monoclinic Sc₄Mg₅Co₂ (space group P2/m, no. 10) by DFT-r2SCAN => ħω_p 2.42 eV, rms electron group velocity at EF 2.57 ×10⁵ m/s, ρ0λ product 24.4 ×10⁻¹⁶ Ω m², minimum plasma energy ħω_p 1.94 eV, largest intraband plasma frequency 2.86 eV, ρ × λ (best axis) 18.3 ×10⁻¹⁶ Ω m²
tetragonal Mg₄HfPd₅ (space group P4/mmm, no. 123) by DFT-r2SCAN => ħω_p 5.70 eV, rms electron group velocity at EF 6.61 ×10⁵ m/s, ρ0λ product 10.9 ×10⁻¹⁶ Ω m², minimum plasma energy ħω_p 5.56 eV, largest intraband plasma frequency 5.97 eV, ρ × λ (best axis) 10.5 ×10⁻¹⁶ Ω m²
trigonal AgZnIn (space group P3m1, no. 156) by DFT-r2SCAN => ħω_p 9.04 eV, rms electron group velocity at EF 13.5 ×10⁵ m/s, ρ0λ product 8.39 ×10⁻¹⁶ Ω m², minimum plasma energy ħω_p 7.95 eV, largest intraband plasma frequency 9.54 eV, ρ × λ (best axis) 7.59 ×10⁻¹⁶ Ω m²
orthorhombic La₃Cu₃Au₂ (space group Cmcm, no. 63) by DFT-r2SCAN => ħω_p 2.97 eV, rms electron group velocity at EF 3.25 ×10⁵ m/s, ρ0λ product 19.4 ×10⁻¹⁶ Ω m², minimum plasma energy ħω_p 2.37 eV, largest intraband plasma frequency 3.59 eV, ρ × λ (best axis) 14.1 ×10⁻¹⁶ Ω m²
orthorhombic Fe₂MnAl (space group Immm, no. 71) by DFT-r2SCAN => ħω_p 2.33 eV, rms electron group velocity at EF 2.14 ×10⁵ m/s, ρ0λ product 20.6 ×10⁻¹⁶ Ω m², minimum plasma energy ħω_p 1.41 eV, largest intraband plasma frequency 3.12 eV, ρ × λ (best axis) 12.3 ×10⁻¹⁶ Ω m²
monoclinic Ba₂Pt₆GaSn (space group C2/m, no. 12) by DFT-r2SCAN => ħω_p 2.84 eV, rms electron group velocity at EF 4.58 ×10⁵ m/s, ρ0λ product 31.6 ×10⁻¹⁶ Ω m², minimum plasma energy ħω_p 1.96 eV, largest intraband plasma frequency 3.45 eV, ρ × λ (best axis) 23.9 ×10⁻¹⁶ Ω m²
monoclinic Sr₂PtSn (space group P2₁/m, no. 11) by DFT-r2SCAN => ħω_p 1.93 eV, rms electron group velocity at EF 4.47 ×10⁵ m/s, ρ0λ product 65.3 ×10⁻¹⁶ Ω m², minimum plasma energy ħω_p 0.87 eV, largest intraband plasma frequency 2.96 eV, ρ × λ (best axis) 30.5 ×10⁻¹⁶ Ω m²
cubic NbCoRhCu (space group F4̄3m, no. 216) by DFT-r2SCAN => ħω_p 3.90 eV, rms electron group velocity at EF 4.87 ×10⁵ m/s, ρ0λ product 16.4 ×10⁻¹⁶ Ω m²
tetragonal Sc₅Ag₄Ga (space group P4/mmm, no. 123) by DFT-r2SCAN => ħω_p 4.13 eV, rms electron group velocity at EF 4.35 ×10⁵ m/s, ρ0λ product 13.3 ×10⁻¹⁶ Ω m², minimum plasma energy ħω_p 3.15 eV, largest intraband plasma frequency 4.54 eV, ρ × λ (best axis) 11.5 ×10⁻¹⁶ Ω m²
orthorhombic La₃Ni₂Zn₂Si₄ (space group Immm, no. 71) by DFT-r2SCAN => ħω_p 3.20 eV, rms electron group velocity at EF 3.71 ×10⁵ m/s, ρ0λ product 20.1 ×10⁻¹⁶ Ω m², minimum plasma energy ħω_p 2.61 eV, largest intraband plasma frequency 3.74 eV, ρ × λ (best axis) 14.8 ×10⁻¹⁶ Ω m²
orthorhombic Sr₂InSi₂ (space group Cmmm, no. 65) by DFT-r2SCAN => ħω_p 4.25 eV, rms electron group velocity at EF 6.94 ×10⁵ m/s, ρ0λ product 19.7 ×10⁻¹⁶ Ω m², minimum plasma energy ħω_p 3.92 eV, largest intraband plasma frequency 4.74 eV, ρ × λ (best axis) 16.8 ×10⁻¹⁶ Ω m²
hexagonal ScPdAl (space group P6̄2m, no. 189) by DFT-r2SCAN => ħω_p 3.91 eV, rms electron group velocity at EF 3.63 ×10⁵ m/s, ρ0λ product 13.5 ×10⁻¹⁶ Ω m², minimum plasma energy ħω_p 3.18 eV, largest intraband plasma frequency 5.07 eV, ρ × λ (best axis) 8.41 ×10⁻¹⁶ Ω m²